With r2SCAN+U, we obtain for NbMnO4 (001) (C2/m) (O termination above O and MnO) an outward relaxation of surface O atoms relative to the slab center of -0.03 angstrom. With r²SCAN, we obtain for orthorhombic antiperovskite Ca3AsN (001) (2 Ca termination above Ca) an outward relaxation of surface Ca atoms relative to the slab center of -0.33 angstrom. With r²SCAN, we obtain for AuCuSe4 (100) (P21/m) (Cu termination above Se) an outward relaxation of surface Cu atoms relative to the slab center of -0.68 angstrom. Calculations on Nb3ZrC4 (0001) (R-3m) (half a plane of Zr termination above C) with r²SCAN yield an outward relaxation of surface Zr atoms relative to the slab center of -0.25 angstrom.